Calculated properties

Q: What does r2SCAN give for Au3GeP7 (space group P21/m)?
A: The mean Bader charge (Au) is -0.16 e, the mean Bader charge (Ge) is 0.67 e and the mean Bader charge (P) is -0.03 e.

Q: What does r2SCAN+U+rVV10 give for Cl6Cs2GaTi (space group Immm)?
A: The mean Bader charge (Cs) is 0.89 e, the mean Bader charge (Ga) is 0.79 e, the mean Bader charge (Ti) is 1.91 e and the mean Bader charge (Cl) is -0.75 e.

Q: What does r2SCAN give for MoNi2B4 (space group Immm)?
A: The mean Bader charge (Mo) is 1.11 e, the mean Bader charge (Ni) is 0.27 e and the mean Bader charge (B) is -0.41 e.

Q: What does r2SCAN+rVV10 give for As3CTe4Y8 (space group R-3m)?
A: The mean Bader charge (Y) is 1.75 e, the mean Bader charge (C) is -2.40 e, the mean Bader charge (As) is -1.97 e and the mean Bader charge (Te) is -1.41 e.

Task: estimate the r2SCAN+rVV10 result for H13N3O8S2 (space group C2).
Answer: mean Bader charge (N) -1.17 e, mean Bader charge (H) 0.52 e, mean Bader charge (S) 4.04 e and mean Bader charge (O) -1.41 e

Q: What does r2SCAN give for AlPdRuZn (space group F-43m)?
A: The mean Bader charge (Ru) is -1.24 e, the mean Bader charge (Pd) is -1.11 e, the mean Bader charge (Zn) is 0.42 e and the mean Bader charge (Al) is 1.93 e.

Task: estimate the r2SCAN result for MgP4Zr3 (space group P2/c).
Answer: mean Bader charge (Mg) 1.69 e, mean Bader charge (Zr) 1.82 e and mean Bader charge (P) -1.78 e

Task: estimate the r2SCAN+rVV10 result for I3NaRb2 (space group Immm).
Answer: mean Bader charge (Rb) 0.81 e, mean Bader charge (Na) 0.88 e and mean Bader charge (I) -0.84 e

Q: What does r2SCAN give for Al5CuPd4 (space group P4/mmm)?
A: The mean Bader charge (Pd) is -1.86 e, the mean Bader charge (Cu) is -1.26 e and the mean Bader charge (Al) is 1.74 e.

Task: estimate the r2SCAN result for Ge4Pd4Sc3 (space group Immm).
Answer: mean Bader charge (Sc) 1.61 e, mean Bader charge (Pd) -0.72 e and mean Bader charge (Ge) -0.49 e

Task: estimate the r2SCAN result for Al5Fe5Y2 (space group Pmmm).
Answer: mean Bader charge (Y) 1.58 e, mean Bader charge (Fe) -1.05 e and mean Bader charge (Al) 0.41 e

Task: estimate the r2SCAN result for HfMn2Pt9 (space group P4/mmm).
Answer: mean Bader charge (Hf) 2.00 e, mean Bader charge (Mn) 1.12 e and mean Bader charge (Pt) -0.47 e

Q: What does r2SCAN give for Ce(IO3)2F2 (space group Pna21)?
A: The mean Bader charge (Ce) is 2.62 e, the mean Bader charge (I) is 2.73 e, the mean Bader charge (O) is -1.12 e and the mean Bader charge (F) is -0.70 e.

Q: What does r2SCAN give for GaOSnY4 (space group Cmcm)?
A: The mean Bader charge (Y) is 1.55 e, the mean Bader charge (Ga) is -2.34 e, the mean Bader charge (Sn) is -2.33 e and the mean Bader charge (O) is -1.54 e.

Q: What does r2SCAN give for Sc3Cu4Sn2 (space group P-62m)?
A: The mean Bader charge (Sc) is 1.52 e, the mean Bader charge (Cu) is -0.51 e and the mean Bader charge (Sn) is -1.27 e.

Q: What does r2SCAN+rVV10 give for titanium azide trichloride (space group P-1)?
A: The mean Bader charge (Ti) is 2.11 e, the mean Bader charge (N) is -0.18 e and the mean Bader charge (Cl) is -0.53 e.